First-principles data

PBEsol run on CuGeIn2Sr (I4mm) finished: atomic volume = 22.4 Å³ per atom